Ge-Ge scission by OH⁻(aq) (Ge model cluster: Ge(GeH₃)(OH)₂-GeH₃) (2 additional explicit water molecules, 1 M etchant, associative mechanism) was studied in PBE0-D3(BJ)/SMD//B3LYP-D4 (remark: this method missed its lab check), where its Gibbs energy of the reactant complex relative to the separated reactants (25 °C) equals -6.1 kJ/mol, its Gibbs energy of the first transition state relative to the separated reactants (Ge-O forms, 25 °C) equals 29.1 kJ/mol, its Gibbs energy of the first intermediate relative to the separated reactants (adduct, 25 °C) equals 23.5 kJ/mol, its Gibbs energy of the second transition state relative to the separated reactants (Ge-Ge breaks, 25 °C) equals 45.3 kJ/mol, its Gibbs energy of the second intermediate relative to the separated reactants (with the bond broken and a new group on the center, 25 °C) equals 44.6 kJ/mol and its Gibbs energy of the third transition state relative to the separated reactants (H transfer, 25 °C) equals 57.2 kJ/mol.
A surface Ga atom (bonded to 4 O, and to O of the adsorbate; 1.1 Å below the adsorbate-free surface's top heavy atom) beside the adsorbed product of the step O-TiCl3* + H2O → O-TiCl2(OH)* + HCl (earlier: TiCl4 binds at O-H and loses Cl as HCl) on amorphous InGaZnO4 with 6.9 OH per nm² (coverage 0.86 per nm²) was studied in r²SCAN on r²SCAN+rVV10 geometries (remark: one small patch, and a learned potential made the glass; the surface is metastable, as it has a lower form; the product may have lower forms), where its Bader charge of Ga (ground state) equals 1.95 e and its Bader charge of Ga (with the core hole, counting its charge) equals 2.36 e.
Within r²SCAN molecular dynamics, one impact of a neutral 25 eV F atom on fluorinated monoclinic HfO2(-111), with 18.3 F per nm² (incident along the normal, aimed at a point 0.1 Å from the highest Hf atom, on a line that passes 0.54 Å from F 1.8 Å above the top and 0.10 Å from Hf at the top, slab at 0 K) (remark: one trajectory, not a mean) is found to have a greatest recoil energy of any of the slab's F atoms of 14.22 eV.
V_O near the interface of orthorhombic Hf₀.₅Zr₀.₅O₂ with its (100) face on amorphous SiO₂ (1.8 Å into the orthorhombic Hf0.5Zr0.5O2 from interface 1, total charge +2, reaction: H in the O vacancy + H on a nearby anion → the vacancy + H2) was studied in HSE06 (remark: one path at one site in one model; may include a change elsewhere in the stack; the reactants have a lower arrangement; not checked against measurements), where its forward barrier equals 0.34 eV.